Simulation summary

We ran r²SCAN+rVV10 on Sc3TiGeAs3 (Pm-3m) and found that its net moment is 0.00 μB/atom.